## Hf6RhSn2 [P-62m]
AM05 results
N(E) within ~0.4 eV of EF: 0.824 states/eV per atom